When a single Zr adatom on Pd(100) is calculated with transition-state theory on r2SCAN+rVV10 with PBEsol's prefactor (remark: this method missed its lab check on barriers; the slab's magnetism may be an artefact), the per-path rate constant for hopping in the lowest-barrier direction at 25 °C is 1.7e-09 s⁻¹, the per-path rate constant for hopping in the lowest-barrier direction at 100 °C is 3.2e-05 s⁻¹, the per-path rate constant for hopping in the lowest-barrier direction at 250 °C is 2.3 s⁻¹ and the per-path rate constant for hopping in the lowest-barrier direction at 400 °C is 1200 s⁻¹.

We ran transition-state theory on r2SCAN+rVV10 with PBEsol's prefactor on an Ag adatom on Ru(10-10) (remark: this method missed its lab check on barriers; the slab's magnetism may be an artefact; only a scale, as the barrier is under 3 kT) and found that its per-path rate constant for hopping in the lowest-barrier direction at 400 °C is 3.3e+11 s⁻¹.

We ran transition-state theory on PBEsol with r2SCAN+rVV10's prefactor on isolated Au(ads) on biaxially strained Al(111) (ε = −1.5%, compressive) (remark: not checked against measurements; only a scale, as the barrier is under 3 kT) and found that its per-path rate constant for hopping in the lowest-barrier direction at 100 °C is 7.2e+10 s⁻¹, its per-path rate constant for hopping in the lowest-barrier direction at 250 °C is 1.7e+11 s⁻¹ and its per-path rate constant for hopping in the lowest-barrier direction at 400 °C is 2.7e+11 s⁻¹.